We ran rev-vdW-DF2 on solid C15H30N3S6Sb (SMILES CCN(CC)C(=S)[S][Sb]([S]C(=S)N(CC)CC)[S]C(=S)N(CC)CC) (molecular crystal, space group P21/c, 4 formula units per primitive cell, an ordered model of a disordered crystal) and found that its lowest non-acoustic phonon frequency at the Gamma point is 19 cm⁻¹.